Within DFT (LDA), Ag3VS3Se (R3m) is found to have a m_h* (harmonic average over directions) of 0.608 m_0. CdInGaSiAs4 (#82) was studied in DFT-PBEsol (remark: doubtful: the gap is so narrow that the bands may be inverted), where its m_h* (harmonic average over directions) equals 0.053 m_0. Within rSCAN, Ga5P3As2 (#44) is found to have a m_h* (harmonic average over directions) of 0.205 m_0. Rb2In2Se3S (#6) was studied in DFT-PBEsol (remark: doubtful), where its m_h* (harmonic average over directions) equals 0.632 m_0. Within DFT-r2SCAN, a 2D slab of HfTiSnS6 (#8) (1-layer-thick film) is found to have a m_h* (harmonic average over directions) of 0.398 m_0. Within MS1, Ga2SSeTe (#8) is found to have a m_h* (harmonic average over directions) of 0.663 m_0. InAl3As3Sb (P3m1) was studied in GAM, where its m_h* (harmonic average over directions) equals 0.200 m_0. Within DFT-PBEsol, Ba2AuN (#160) is found to have a m_h* (harmonic average over directions) of 0.864 m_0, a Hill-averaged shear modulus G_H of 16.22 GPa, an E_VRH of 43.06 GPa, an elastic stiffness coefficient c11 of 54.15 GPa and an elastic stiffness coefficient c12 of 34.08 GPa. SrBi2O6 (#162) was studied in DFT-PBEsol, where its m_h* (harmonic average over directions) equals 3.651 m_0. Within rVV10, a 2D slab of PbCdBr2I2 (#12) (thickness of 4 layers) is found to have a m_h* (harmonic average over directions) of 0.660 m_0. Within WC, Ba3SrPo4 (Pm-3m) is found to have a m_h* (harmonic average over directions) of 0.274 m_0. Within DFT-r2SCAN, Hf2Pt2InSb (I-42d) is found to have a m_h* (harmonic average over directions) of 0.392 m_0, a Hill-averaged shear modulus G_H of 68.70 GPa, an E_VRH of 178.9 GPa, an elastic stiffness coefficient c11 of 228.2 GPa, an elastic stiffness coefficient c12 of 112.2 GPa and an elastic stiffness coefficient c13 of 111.8 GPa. Within DFT-PBEsol, Li2Ga2SeS3 (#5) is found to have a m_h* (harmonic average over directions) of 0.553 m_0, a Hill-averaged shear modulus G_H of 19.46 GPa, an E_VRH of 51.08 GPa, a highest Gamma-point phonon wavenumber of the calculated cell of 384.3 1/cm, a median of the energy distribution of optical transitions of 5.923 eV and a mixing energy relative to LiGaS2 and LiGaSe2 in the I-42d structure of 2.398 meV per atom. Within r²SCAN+rVV10, Sc4Ga2Ge3O15 (#9) (remark: doubtful) is found to have a m_h* (harmonic average over directions) of 3.489 m_0. A 2D slab of W2Se3Te (#10) (1-layer-thick film) was studied in rVV10, where its m_h* (harmonic average over directions) equals 0.476 m_0. WMo2S5Te (#8) was studied in MGGAC, where its m_h* (harmonic average over directions) equals 0.844 m_0. Ca5ZnO6 (C2/m) was studied in PBEsol+U, where its m_h* (harmonic average over directions) equals 0.919 m_0. Within SCAN, PbZnTe2 (R3m) is found to have a m_h* (harmonic average over directions) of 0.423 m_0. Within DFT (LDA), MoO2Cl2 (#9) is found to have a m_h* (harmonic average over directions) of 2.217 m_0. chalcostibite CuSbS2 was studied in DFT-r2SCAN, where its m_h* (harmonic average over directions) equals 6.070 m_0. Within DFT-r2SCAN, HfZr3Ni4Ga2Sb2 (#5) (remark: doubtful: two programs disagree under PBEsol) is found to have a m_h* (harmonic average over directions) of 0.674 m_0. FrCs2NbO4 (#121) was studied in DFT-HSE06 (remark: doubtful), where its m_h* (harmonic average over directions) equals 3.931 m_0. Within DFT-PBEsol, FrSeO2F (#11) is found to have a m_h* (harmonic average over directions) of 3.692 m_0, a Hill-averaged shear modulus G_H of 5.77 GPa, an E_VRH of 14.62 GPa, a ν_H of 0.267 and a polycrystalline longitudinal sound velocity of 1.923 km/s. Within r²SCAN+D3(BJ), Nb2O5 (#59) is found to have a m_h* (harmonic average over directions) of 2.133 m_0.